Within HSE06, orthorhombic AgAlP2S6 [Fdd2] is found to have a calculated electronic band gap of 3.16 eV. Cu3Mn2O8 [P-1] was studied in HSE06, where its calculated electronic band gap equals 2.62 eV.